Computed values

crystal; space group; system; functional; remark; result
ZnInGaO4; R3m; chromium incorporated on the gallium sublattice; r2SCAN; -; "r_min(Cr–O), charge state q = 0 1.92 Å; off-center displacement of Cr (charge state 0) 0.04 Å"
the gas-phase dissociative electron attachment e⁻ + HfF3 → HfF2⁻ + F; -; -; CCSD(T)//ωB97X-D3(BJ); not checked against measurements; E_th (thermochemical, 0 K) 5.78 eV
amorphous In-Ga-Zn oxide (In:Ga:Zn = 1:3:6); -; "O atom (bonded to 3 Zn; 3.12 Å from the defect) at an O vacancy holding one H (charge +1; as H on metal; the missing O was bonded to 2 Ga and 2 Zn; nearest metals Ga at 1.9 Å, Zn at 2.1 Å, Zn at 2.5 Å, Ga at 3.0 Å and Zn at 3.1 Å)"; r2SCAN; "such values missed their lab check; a learned potential made the glass"; "¹⁷O quadrupolar coupling constant C_Q 4.70 MHz; EFG asymmetry parameter η 0.15"
polar orthorhombic (Pca21) Hf0.5Zr0.5O2 with Ti on 6.25% of the cation sites; -; in-plane lattice fixed to the polar phase's (001) plane at -2% biaxial strain, most stable orientation of this phase, one Hf15Zr15Ti2O64 special quasirandom structure; r2SCAN+rVV10; -; "crystal volume per cation-sublattice site 33.22 Å³; σ_∥ (mean in-plane stress, tensile positive) -0.3 GPa"